Crystal	System	Theory	Remark	Shortest distance from La to F [Å]	Mean change in the bond vectors far from the dopants [Å]
a free-standing (-111) film of 6 cation layers cut from monoclinic (P21/c) Hf0.5Zr0.5O2	Hf and Zr in alternate planes, bare, doped with 1 La for Hf and 1 F for O per 44 Å² cell, dopants in the middle layers	r2SCAN+rVV10	not checked against measurements	2.41	0.03